pentamolybdenum trisilicide [I4/mcm], (1 0 1) surface, outer planes as cut: Mo/Si/Mo/MoSi at depths of 0.0/0.4/0.6/0.8 Å, axes: 9.7 × 9.7 × 4.9 Å by RPBE//rev-vdW-DF2 (remark: not checked against measurements) => surface energy 2.1 J/m²
an O vacancy near the interface of amorphous Al2O3 on amorphous In3GaZn2O8, 0.4 Å into the amorphous In3GaZn2O8 from interface 1, total charge 0, reaction: the O vacancy + H2 → 2 H on its cations by HSE06 + transition-state theory with a kT/h prefactor (remark: one path at one site in one model; not checked against measurements) => log₁₀ of the forward reaction rate (s⁻¹) including zero-point energy at 125 °C 3.9, log₁₀ of the forward reaction rate (s⁻¹) including zero-point energy at 400 °C 7.8, log10(k_rev/s⁻¹) with zero-point energy correction at 125 °C -3.3, log10(k_rev/s⁻¹) with zero-point energy correction at 400 °C 3.5
boron at the coincidence-lattice interface between the (110) face of Mo and the (001) face of TiN, one solute atom per 0.84 nm², with TiN strained -1.9% and -4.1% to fit a 12:10 surface-cell match at 26.2° rotation by r²SCAN (remark: this method missed its lab check; an idealized interface, with no sites tried inside the TiN; the fracture surfaces are metastable) => Δ(2γ_int) per solute atom in the Rice-Wang model, solute on the TiN fracture surface (negative = embrittling) 4.11 eV, areal change in work of separation caused by the solute (negative if embrittling), solute on the TiN fracture surface 0.78 J/m²
otherwise clean Si(001)-2×1, strained by +3.0% in its plane, reaction SiH2Cl* → SiH2* + Cl* (decomposition of an adsorbed fragment; the group's Cl moves to a surface Si atom that is three or more bonds from its site, and its Si atom bonds to a surface Si atom that is two bonds from its site) at the two atoms of one dimer (Si-SiH2Cl and Si-Cl), 2.51 nm² cell by rev-vdW-DF2//r2SCAN+rVV10 (remark: not checked against measurements; a bare dimer is flat rather than buckled in some state; its electronic state is in doubt; on this stretched face a flat dimer may be lower; the path was followed in a higher electronic state) => reaction energy (negative = exothermic) -0.25 eV
silicon adatom on the mixed palladium–silicon termination of Fe2P-type Pd2Si(10-10), ideal bulk truncation, energetically most favorable termination by PBEsol + transition-state theory with r2SCAN vibrations (remark: the same calculation in r2SCAN missed its lab check on pure metals' adatoms; the vibrations may not be converged with the k-points; the crystal distorts easily, so it may depend on the cell; may be far off, as the crystal is nearly unstable) => log10 of the defect diffusivity along [001] in cm²/s at 300 °C -9.3, log10 of the surface mass-transport diffusivity δD (cm³/s) at 100 °C along [001], stoichiometric crystal -33.0, log10 of the surface mass-transport diffusivity δD (cm³/s) at 300 °C along [001], stoichiometric crystal -25.0, log10 of the surface mass-transport diffusivity δD (cm³/s) at 400 °C along [001], stoichiometric crystal -22.9
copper [Fm-3m], Si on Cu's site at the coherent twin boundary on (111) by RPBE on r2SCAN geometries (remark: not checked against measurements) => segregation energy at the site closest to the fault plane (negative = bound) -0.056 eV
monoclinic zirconium oxide, O vacancy adjacent to Cl on the O site, charge -2, spin 1/2, on the O site with 4 Zr at a mean 2.21 Å and the O site with 3 Zr at a mean 2.09 Å, about C1 symmetry, nucleus: Zr with 6 O at 2.10 to 2.30 Å, with the most spin by DD-PBE0 on HSE06 geometries (remark: hardly checked against measurements for such a metal; much of the isotropic part may be the PAW potential's error; the isotropic part is numerically unsure by about 3 MHz; the orbital term is left out, and may be large; the isotropic part lacks core polarization) => ⁹¹Zr isotropic hyperfine coupling constant 31.8 MHz
Si0.5Ge0.5(100)-(2×1) slab with every dimer atom bonded to a single H, etch step (*Ge)2(*GeH)SiH + H2O(g) → (*Ge)2SiH(OH) + *GeH2 (H2O breaking the Si-Ge dimer bond), four-coordinate silicon site, initial bond distances 1.49 Å to hydrogen and 2.38, 2.39 and 2.44 Å to germanium, 1.22 nm² cell by r2SCAN+rVV10 (remark: one random arrangement of the alloy) => length of the Si–O bond formed in the reaction, in the product geometry 1.65 Å, length of the Ge–H bond formed in the reaction, in the product geometry 1.53 Å
gas-phase reaction AlH(CH3)Br → Al(CH3) + HBr by ωB97M(2)//PBE0-D3(BJ) (remark: the same calculation in ωB97M-V missed its lab check on main-group barriers) => one-step enthalpy of activation, 298 K 286.2 kJ/mol
CsCl-type PdCa, r2SCAN-relaxed structure by r2SCAN+SOC => Sharvin conductance per unit area through the (001) plane 0.393 ×10¹⁵ S/m², Sharvin conductance per unit area through the (110) plane 0.442 ×10¹⁵ S/m², Sharvin conductance per unit area through the (111) plane 0.451 ×10¹⁵ S/m²
product complex of the gas-phase ligand exchange TaCl5 + Al(N(CH3)2)3 → Ta(N(CH3)2)Cl4 + Al(N(CH3)2)2Cl, in the singlet electronic state by ωB97X-D3(BJ) => distance between the Ta and Cl atoms whose bond is broken in the reaction 4.48 Å, bond order (Mayer) of the Ta–Cl bond broken on going from reactants to products 0.00, distance between the Al and N atoms whose bond is broken in the reaction 1.95 Å, bond order (Mayer) of the Al–N bond broken on going from reactants to products 0.62, separation of the tantalum and nitrogen atoms between which the reaction forms a bond 2.22 Å, Mayer bond order of the Ta–N bond formed in the reaction 0.66
process e⁻ + HfF2(OH) → HfF2 + OH⁻ (dissociative attachment, gas phase) by PBE0-D3(BJ)//ωB97X-D3(BJ) (remark: not checked against measurements; the spin-orbit correction may lower a closed shell slightly too much) => thermochemical reaction threshold ΔE(0 K) 4.02 eV
ZrO2:Ba (Pca2₁, 6.25% cation-site substitution, 3.12% of O sites vacant for charge balance), ε_biax = 0%, (001) film, one Zr30Ba2O62 SQS, monodomain, axes: 1 long, 3 along P (P = 0 in fluorite) by GGA-PBEsol (remark: not checked against measurements) => piezoelectric charge constant d33,f of a clamped film, perpendicular to the film plane -5.48 pm/V
non-crystalline In–Ga–Zn oxide with [In]:[Ga]:[Zn] = 4:1:1, In atom (neighbours O at 2.04, 2.12, 2.12 and 2.31 Å; H at 1.87 Å; nearest metal Zn at 3.19 Å; 1.87 Å from the defect) at an O vacancy holding one H (charge +1; as H on metal; the missing O was bonded to 3 In and 1 Zn; nearest metals In at 2.0 Å, In at 2.2 Å, Zn at 2.3 Å, In at 2.4 Å and Zn at 3.2 Å) by LAK on r2SCAN geometries (remark: such values missed their lab check, which had only other elements; a learned potential made the glass) => indium-115 quadrupolar coupling C_Q -142 MHz, quadrupolar asymmetry parameter ηQ 0.58
clean (0001) surface of ruthenium, surface Ru atom (bonded to 9 Ru, and to Hf of the adsorbate; level with the adsorbate-free surface's top heavy atom) beside reacted HfCp2Me2 (split into C11H13Hf (on Ru) and CH3 (on Ru)), 0.99 nm⁻² coverage by PBEsol ΔSCF on r2SCAN+rVV10 geometries (remark: its lab check passed, but had no case like this; other products may be lower) => Ru 3d5/2 binding energy (referenced to the Fermi level, calibrated to one measured line) 279.54 eV, binding energy offset of the ruthenium 3d5/2 photoemission peak from the substrate's own peak -0.45 eV
elementary step CCHCHCCHO* + * → CHCHCCHO* + C* on Ir(111) by harmonic transition-state theory on r2SCAN+rVV10//rev-vdW-DF2 (remark: the same calculation in rev-vdW-DF2 missed its lab check on barriers) => log10 of the forward rate constant in s⁻¹ at 200 °C -0.1, log10 of the forward rate constant in s⁻¹ at 300 °C 2.2, log10 of the forward rate constant in s⁻¹ at 400 °C 3.9, log10(k_rev/s⁻¹) at 300 °C, per site at unit coverages 1.2
aqueous cleavage of the Si-Si bond of Si(OH)-Si under the dimer of a nine-atom cage cut from Si(100) and capped with H (a cluster model of silicon) by HF, plus 3 explicit H2O, etchant conc. 1 M, proceeding associatively by LC-ωPBE-D3(BJ)/SMD//B3LYP-D4 (remark: this method missed its lab check) => Gibbs free energy of the reactant complex relative to the separated reactants at 25 °C 17.0 kJ/mol, free-energy difference at 25 °C (first intermediate, an adduct, minus separated reactants) 60.9 kJ/mol, Gibbs free energy of TS2 (Si–Si bond cleavage) relative to the separated reactants at 25 °C 93.8 kJ/mol, ΔG(IM2) relative to isolated reactants (bond cleaved, new group on central atom, T = 25 °C) 83.6 kJ/mol, ΔG(separated reactants → TS3) at 25 °C with 2 H transfers in TS3 80.2 kJ/mol, relative free energy of the product complex (PC) at 25 °C, with the sum of the isolated reactants set to zero -69.3 kJ/mol
single Cu adatom on clean RuO2(110) by RPBE (remark: the same calculation in r2SCAN+rVV10 missed its lab check on metal adatoms; the slab's magnetism may be an artefact) => atomic adsorption energy with respect to the isolated atom (negative means binding) -1.765 eV
an intermediate of the gas-phase abstraction MoO2I2 + H → MoO2I + HI, doublet, with both the old and the new bonds by r2SCAN-D4//ωB97X-D3(BJ) (remark: not checked against measurements) => enthalpy minus the summed enthalpies of the isolated reactants, all at 298 K -52.6 kJ/mol
one extra H2O molecule (intact or dissociated into two OH groups) in amorphous In-Ga-Zn-O (In:Ga:Zn = 5:1:3), Fermi level at the conduction band minimum, against water vapour by HISS (remark: a learned potential made the glass; not checked against measurements, and a related check on crystals missed; without dispersion) => standard deviation over sites beside voids of the formation energy (charge 0, as two hydroxyls) 0.36 eV, standard deviation over sites beside voids of the formation energy (charge 0, as a whole molecule) 0.30 eV
CH3CH(ads) → CH3C(ads) + H(ads) on Si-terminated tetragonal MoSi2(112) by optB88-vdW//rev-vdW-DF2 (remark: the same calculation in rev-vdW-DF2 missed its lab check) => energy barrier for the surface reaction from the adsorbed initial state 0.79 eV
bare molybdenum(110), reaction [C5H13O2Si]* + Mo(NtBu)2(NMe2)2 → NMe2* + [C5H13O2Si]Mo(NtBu)2(NMe2)* (Mo(NtBu)2(NMe2)2 = bis(tert-butylimido)bis(dimethylamido)molybdenum) at a full inhibitor layer of trimethoxy(propyl)silane (bound by Si(nPr)(OMe)3 → SiC5H13O2* + CH2O* + ½ H2; 2.0 per nm²), supercell area of 1.54 nm² by rev-vdW-DF2//r2SCAN+rVV10 (remark: not checked against measurements; from a constrained structure, not a true saddle) => transition-state energy referenced to the reactants at infinite separation 2.40 eV, ETS − EIS, with the adsorbed state as initial state (IS) 3.17 eV
AlN(0001), with NH2 on three in four of the top Al atoms and NH3 on the rest, bis(ethylcyclopentadienyl)ruthenium adsorbed, 1.00 nm² cell by transition-state theory on ωB97M-V//r2SCAN+rVV10 (remark: not checked against measurements; crowded by its periodic images; the polar slab has an unscreened field) => Arrhenius activation energy Ea,des for desorption of the intact molecule, T = 250 °C 0.83 eV, decadic logarithm of the molecular desorption rate constant in s⁻¹ at 150 °C 7.4, decadic logarithm of the molecular desorption rate constant in s⁻¹ at 250 °C 9.3, decadic logarithm of the molecular desorption rate constant in s⁻¹ at 350 °C 10.6, decadic logarithm of the molecular desorption rate constant in s⁻¹ at 450 °C 11.5
bare tungsten(110), reaction Mo(CO)6 → Mo(CO)5* + CO* at a full inhibitor layer of iodoethane (bound by EtI → C2H4* + I* + ½ H2; 2.7 per nm²), lateral cell area 1.48 nm², under 10 Pa of gas by transition-state theory on r2SCAN+rVV10 (remark: not checked against measurements; from a constrained structure, not a true saddle; the inhibitors move aside, over an unknown barrier; the top may be a constrained point on the way into the layer; with estimated vibrations) => activation energy of the reaction from the adsorbed state, from the local Arrhenius slope at 250 °C 0.41 eV, log10 of the pre-exponential factor for the reaction from the adsorbed state in s⁻¹ at 250 °C 10.0, log10(k/s⁻¹) from the adsorbed state at 250 °C 6.0, log10 of the rate constant of the reverse reaction in s⁻¹ at 250 °C 0.6, log10(forward TOF / s⁻¹) at 250 °C, without the back reaction -2.9
amorphous In-Ga oxide (In:Ga = 1:1), O atom (bonded to 1 In and 2 Ga; 3.17 Å from the defect) at an O vacancy (charge +2; the missing O was bonded to 2 In and 1 Ga; nearest metals In at 2.1 Å, Ga at 2.5 Å, In at 2.6 Å, In at 3.2 Å and In at 3.3 Å) by HSE06 on r2SCAN geometries (remark: such values missed their lab check; a learned potential made the glass; includes a lasting rearrangement of the glass) => ¹⁷O quadrupole coupling constant (C_Q) 5.83 MHz
CH3CCH adsorbed on Si-terminated NbSi2(10-12) by detailed balance with unit sticking on rev-vdW-DF2 (remark: this method missed its lab check on binding energies) => log10 k_des (s⁻¹) at 200 °C -8.7, log10 k_des (s⁻¹) at 300 °C -4.1, log10 k_des (s⁻¹) at 400 °C -0.9
a free-standing (100) film of 6 cation layers cut from polar orthorhombic (Pca21) HfO2, polar axis c, with 1 × (O added as a peroxide) on each face per 25 Å² cell by one-shot HSE06 on r2SCAN+rVV10 orbitals and geometries (remark: not checked against measurements; the k-mesh can miss a band edge) => electron affinity E_vac − EC (bulk EC, avg. of both faces) 2.33 eV
wz-Al0.67Sc0.33N with a cation-site B concentration of 8.33%, (0001) film, -1% biaxial strain, one Al28Sc16B4N48 SQS by r2SCAN+rVV10 (remark: not checked against measurements) => static dielectric constant perpendicular to c at fixed strain 10.03, εzz (static, z ∥ c) at constant strain 15.90
FeB-type PtY [Pnma], crystal structure from r²SCAN, cell edges b, c, a in order of increasing length by HSE06 + Boltzmann transport with a constant mean free path (remark: the same calculation in r2SCAN missed its lab check; a component's sign depends on the scattering that is assumed) => initial slope dρ_H/dB of the ordinary Hall resistivity for B ∥ a at 295 K (negative if electron-like) 0.323 ×10⁻¹⁰ m³/C, ordinary RH (B ∥ b, B → 0, 295 K) -1.23 ×10⁻¹⁰ m³/C, initial slope dρ_H/dB of the ordinary Hall resistivity at 295 K for B ∥ c (negative if electron-like) 0.317 ×10⁻¹⁰ m³/C, ordinary Hall coefficient R0 in the weak-field limit at 295 K, averaged over directions (negative for electron-like carriers) -0.195 ×10⁻¹⁰ m³/C
single oxygen vacancy with an added NH unit near the amorphous HfO2/amorphous In2O3 heterointerface, distance from interface 1 into the amorphous HfO2: 1.0 Å by r²SCAN (remark: one site in one model; the passivant doesn't stay bonded at the defect; its depth differs with its charge; the same calculation in HSE06 missed its lab check) => Fermi level above the amorphous In2O3 VBM at which charge states +4 and +3 have equal formation energy 0.52 eV, Fermi level above the amorphous In2O3 VBM at which charge states +3 and +1 have equal formation energy 0.69 eV
bare C54-TiSi2(001) slab, MoCl5 adsorbed on a full inhibitor layer of butanal (bound by butanal → C4H7O* + H*; 3.8 per nm²), less one molecule per cell,, lateral cell area 1.57 nm², under 10 Pa of gas by transition-state theory on rev-vdW-DF2//r2SCAN+rVV10 (remark: not checked against measurements; a better pose may have been missed; the slab has a lower form; with estimated vibrations) => log₁₀ of the equilibrium fractional surface coverage of the undissociated molecule at 400 °C, reactions excluded -3.4
non-crystalline In–Ga–Zn oxide with [In]:[Ga]:[Zn] = 1:1:2, O atom (neighbours Ga at 1.86 Å (which has 4 O), Zn at 1.93 Å (4 O), In at 2.08 Å (4 O); 2.6 Å from the defect) at interstitial H (charge -1; as H on metal; nearest metals Zn at 1.7 Å, In at 1.9 Å, Ga at 2.9 Å, Zn at 3.4 Å and Zn at 3.5 Å) by r²SCAN (remark: not checked against measurements; a learned potential made the glass; usually not the lowest form at this charge; without the cell's charged background, about 0.2 eV higher per unit of positive charge; with the core hole its sign may differ) => initial-state O 1s core-level shift (CLS) from the mean O binding energy in the defect-free film 0.08 eV, O 1s binding energy shift in the initial-state approximation, relative to the same atom without the defect -0.72 eV